Calculated properties

formula  case  method  remark  result
aqueous cleavage of the Si-Si bond of SiH2-SiH2 in the ring SiH2(SiH2)4 (a cluster model of amorphous silicon) by water  3 additional explicit water molecules, pure water, direct pathway without an adduct  PBE0-D3(BJ)/SMD//B3LYP-D4  this method missed its lab check; the change with temperature is unreliable  log10 of the pseudo-first-order Eyring rate constant per bond in s⁻¹ at 80 °C in pure water -5.1; log10 of the pseudo-first-order Eyring rate constant per bond in s⁻¹ at 160 °C in pure water -3.3
aqueous oxidation of the Ge-H bond of GeH3-H by peracetic acid with HF  3 extra explicit H2O, preassociated etchant at 1 mol/L, concerted oxidation  LC-ωPBE-D3(BJ)/SMD//B3LYP-D4  this method missed its lab check; the change with temperature is unreliable; B3LYP-D4 and ωB97M-V disagree, so the saddle may be misplaced; ωB97M-V's barriers for Ge and SiGe are far above those from measured etch rates  per-bond log10 TST rate (rate in s⁻¹) for 1 M preassociated etchant at T = 80 °C -11.3